Computed values

harmonic transition-state theory on optB88-vdW//rev-vdW-DF2 gives the reaction CH3CH(CH3)NCHC* → CH3C(CH3)NCHC* + H* on Si-terminated NiSi2(111) (remark: the same calculation in rev-vdW-DF2 missed its lab check on barriers) a log10(kf/s⁻¹) at 200 °C of 0.1, a log10(kf/s⁻¹) at 300 °C of 2.3, a log10(kf/s⁻¹) at 400 °C of 3.8 and a base-10 logarithm of the per-site reverse rate constant in s⁻¹ at 300 °C and unit coverages of 8.2.
ωB97M(2)//PBE0-D3(BJ) gives the gas-phase reaction Ga(OMe)3 + HF → GaF(OMe)2 + MeOH (remark: not checked against measurements) an enthalpy of reaction at 298 K of -26.2 kJ/mol.
r2SCAN+rVV10 gives the reaction [CH3O3S]* + HfCp(NMe2)3 → NMe2* + [CH3O3S]Hf(C5H5)(NMe2)2 (HfCp(NMe2)3 = (cyclopentadienyl)tris(dimethylamido)hafnium) at a full inhibitor layer of methanesulfonic acid (bound by MeSO3H + OH* → CH3SO3* + H2O; 3.4 per nm²) on amorphous SiO2 with 4.1 OH per nm² (1.45 nm² cell) (remark: an unconfirmed saddle; one patch of a glass that a learned potential made; the slab has a lower form) a Bader charge of the reacting Si atom at the transition state of 3.33 e, a Bader charge of the reacting O atom at the transition state of -1.54 e, a Bader charge of the reacting Hf atom at the transition state of 2.42 e and a Bader charge of the reacting N atom at the transition state of -1.20 e.
PBEsol + non-self-consistent spin-orbit coupling on rescaled r2SCAN geometries gives a free-standing (110) nanofilm (thickness 2.32 nm) of iridium in #225 (17-atomic-layer film with current flowing along [001] at 300 K) (remark: not checked against measurements) a ballistic conductance divided by width (Gb/W) of 31.3 G₀/nm, a ballistic conductance per unit cross-sectional area of 1.05 ×10¹⁵ S/m², a ballistic G/A as a fraction of the bulk value of 0.541 and an electrical conductivity normalized to the bulk value for the same constant relaxation time of 0.281.
RPBE//rev-vdW-DF2 predicts that a (11-21)-oriented vanadium disilicide surface in #180 (outer planes as cut: VSi2/VSi2/VSi/Si at depths of 0.0/0.4/0.7/0.8 Å) (remark: not checked against measurements) has a surface formation energy of 1.76 J/m².
r²SCAN gives an O atom (bonded to 1 Ga and 2 Zn; 2.58 Å from the defect) at interstitial H (charge -1; as H on metal; nearest metals Zn at 1.7 Å, In at 2.0 Å, Zn at 2.1 Å, Ga at 2.7 Å and Ga at 3.4 Å) in amorphous InGaZnO4 cooled from the melt at 270 K/ps (remark: not checked against measurements; a learned potential made the glass; usually not the lowest form at this charge; without the cell's charged background, about 0.2 eV higher per unit of positive charge; with the core hole its sign may differ) an initial-state contribution to the O 1s binding energy shift from the average over O atoms in the defect-free film of -0.19 eV and a ΔEB(O 1s, initial state) with respect to the same site in the defect-free cell of -0.09 eV.
HSE06 on r2SCAN geometries gives an O vacancy holding one H (charge 0; as H on metal; the missing O was bonded to 1 Ga and 3 Zn; nearest metals Zn at 1.7 Å, Zn at 1.9 Å, Zn at 2.3 Å, Ga at 2.7 Å and Zn at 3.3 Å) in a-Ga-Zn-O (cation ratio Ga:Zn = 1:2) (remark: not checked against measurements; a learned potential made the glass; this form is never the stable one in HSE06) a root-mean-square width of the entire electron spin resonance spectrum arising from indium, gallium and hydrogen hyperfine interactions of 97.2 mT, an rms EPR linewidth ΔB_rms (whole pattern, In, Ga and H hyperfine structure, top-contributing nucleus left out) of 0.7 mT and a spin PR (fraction of the ~160-atom supercell) of 0.040.
optB88-vdW//rev-vdW-DF2 predicts that the reaction Mo(N(CH3)2)* → Mo(CH3NCH2)* + H* on Mo(110) (remark: the same calculation in rev-vdW-DF2 missed its lab check) has a forward barrier Ea,fwd, referenced to the adsorbed reactant of 0.80 eV.
r2SCAN+rVV10 predicts that a substitutional Fe impurity at the Al site in In3AlAs4 in #215 (alloy with an ordered atomic arrangement) has a nearest-neighbor Fe-As distance (charge state 0) of 2.42 Å, an off-center distance of the Fe dopant, charge state 0 of 0.01 Å, a nearest-neighbor Fe-As distance (charge state -1) of 2.43 Å and an off-center distance of the Fe dopant, charge state -1 of 0.00 Å.
PBE0-D3(BJ) predicts that gaseous BiPhCl2 has a μ of 3.99 D, an E_HOMO of -7.68 eV, a calculated E_gap (HOMO-LUMO) of 5.61 eV, a vibrational zero-point energy of 242.7 kJ/mol, a standard entropy S° at 298 K of 430 J/(mol K) and a strongest infrared absorption peak, harmonic wavenumber of 319 cm^-1.
r2SCAN+rVV10 predicts that Cl(ads) on bare Ti(0001), atomic adsorption (adsorbate density 0.84 nm^-2) (remark: the slab's magnetism is unchecked; the slab's magnetism is probably much exaggerated) has an energy cost of deforming the surface to its adsorbed geometry of 0.06 eV, an interaction energy (E_int) of the distorted fragments, adsorbate and surface of -5.27 eV, a dispersion component of the adsorption energy from the nonlocal correlation functional of -0.14 eV, a change in zero-point energy upon adsorption of 0.03 eV and an ω_max of the adsorbate (harmonic) of 308 cm^-1.
HSE gives an N vacancy near the interface of SiO2 on GaN(1-100) (4.4 Å into the GaN from interface 2, at a site bonded to 4 Ga) (remark: one site in one model) a net spin magnetic moment in charge state -1 of 0.00 μ_B and a shortest Ga-Ga distance across the vacancy in charge state -1 of 2.62 Å.